| crystal | symmetry | case | method | remark | result | experimental value |
|---|---|---|---|---|---|---|
| Sr2RuSnO6 | P4/mmm, #123 | - | r²SCAN | doubtful | largest atomic spin magnetic moment 1.439 μB | - |
| K3CoF6 (tripotassium hexafluorocobaltate) | Fm-3m, #225 | (001) in-plane biaxial strain of +3% | PBEsol | - | atomic volume 17.4 Å3/atom | - |
| RuCoNiSi6 | P3m1, #156 | - | BLYP | - | DOS within ~0.2 eV of EF 0.361 states/eV per atom | - |
| rock-salt zinc monoxide | Fm-3m, #225 | - | PBE | - | average ε∞ 5.534; birefringence Δn (ne − no) 0.000 | ZnO (hexagonal, P63mc): size of the birefringence = 0.016 (at 589 nm); ZnO (wurtzite, P63mc): electronic permittivity = 3.75 |